- a bilayer of α-In2Se3-type In2S3 (fourfold side up) on α-In2Se3-type In2S3 (fourfold side down) midway between AbBcA BaCcB and AbBcA CbAaC stacking, under a vertical pressure of 1 GPa, sites lettered from the bottom, anions in capitals: LDA (remark: not checked against measurements; a layer's own planes slip at some shifts, so it may keep its form only by symmetry) energy (enthalpy) relative to AbBcA BaCcB stacking 34.66 meV per unit cell, interlayer gap Δz between the interfacial atomic planes 2.764 Å